First-principles data

r2SCAN predicts that 4H-SiC (P63mc) with a substitutional Cd concentration of 3.0×10²¹/cm³ (6.25% of Si lattice sites) (neutral dopants repeated periodically, hexagonal (h) site with 4 C neighbors, r2SCAN lattice constants of the undoped host, site symmetry 3m) (remark: not checked against measurements; another form is close in energy, and other methods may prefer it) has a mean nearest-neighbor distance of Cd of 2.136 Å, a shortest nearest-neighbor distance of Cd of 2.103 Å, a longest nearest-neighbor distance of Cd of 2.147 Å, a displacement of Cd from the lattice site of 0.04 Å, a magnetic moment per dopant of 0.32 μB and a mean nearest-neighbor distance of the replaced atom in the undoped host of 1.888 Å.